Within DFT (PBEsol), TaCu3TeSe3 (space group R3m) is found to have a formation energy of -0.42 eV per atom.
Within LDA+U, a Ti atom occupying a Ta lattice site in Ta2O5 (space group Cmmm) (1/8 substitution) (remark: doubtful) is found to have a net spin moment of the cell of 0.105 μB and a largest spin moment on one atom of 0.014 μB.